First-principles data

We ran DFT-LDA on C<sub>38</sub>H<sub>40</sub>Cl<sub>6</sub>N<sub>6</sub>O<sub>2</sub>S<sub>2</sub> [No. 2] (remark: doubtful: the cell isn't fully relaxed) and found that its electron band mass is 0.83 m0. When Hf1 O4 Sn2 [No. 135] is calculated with r²SCAN+D3(BJ)-ATM, the electron band mass is 0.46 m0. When Ga2 Pb1 Te4 [No. 66] is calculated with DFT (r2SCAN), the electron band mass is 0.28 m0. We ran hybrid DFT (HSE06) on In1 O6 Sb1 Sc2 [No. 146] (remark: doubtful) and found that its electron band mass is 1.53 m0. We ran mBJ on Al1 K1 Te2 [No. 84] (-3% biaxial strain in the (001) plane) and found that its electron band mass is 1.02 m0. When H4 Mg1 Na2 [No. 139] is calculated with DFT (PBEsol) (remark: doubtful), the electron band mass is 0.57 m0. When O4 Pb3 Zn1 [No. 38] is calculated with mBJ, the electron band mass is 0.54 m0. We ran DFT (PBEsol) on ordered In<sub>0.5</sub>Sc<sub>0.5</sub>N [No. 156] and found that its electron band mass is 0.14 m0. We ran DFT (PBEsol) on Ca2 Hf1 O6 Ti1 [No. 124] (remark: doubtful) and found that its electron band mass is 1.15 m0. When N [No. 2] (at 3 GPa) is calculated with r²SCAN+D3(BJ), the electron band mass is 1.03 m0. We ran HSE06+D3(BJ) on La2 O1 S2 [No. 129] and found that its electron band mass is 0.42 m0. When C4H4AlI3N2 [P-1] (on the lattice of C4H4GaI3N2) is calculated with rVV10, the electron band mass is 4.22 m0.